According to RPBE//rev-vdW-DF2, N(CH3)2_ads + NH3_ads → HN(CH3)2_ads + NH2_ads over Mo(321) (remark: not checked against measurements) has a reaction energy at infinite separation of the adsorbed species of -0.14 eV.
At the optB88-vdW//rev-vdW-DF2 level, CH3C(CH)C(CH2)CH3* → CH3C(CH)C(CH)CH3* + H* on Ru(10-11) (remark: not checked against measurements) shows a reaction energy at infinite separation of the adsorbed species of -0.48 eV.
At the RPBE//rev-vdW-DF2 level, the reaction cyclo[C(CH2CH3)(O)CHCHCHCH]* → (EtCp)* + O* on Ir(211) (remark: not checked against measurements) shows a reaction energy at infinite separation of the adsorbed species of -0.85 eV.
According to r2SCAN+rVV10, the reaction O-H* + Si3H8 → O-SiH2(SiH3)* + SiH4 on amorphous SiO2 with 4.1 OH per nm² (1.45 nm² cell) (remark: not checked against measurements; one patch of a glass that a learned potential made; the slab has a lower form) has a final-state energy with products adsorbed, relative to reactants at infinite separation of -1.24 eV, an overall energy change of reaction from isolated reactants to isolated products of -1.09 eV and a reaction energy for desorption of the gaseous product of 0.15 eV.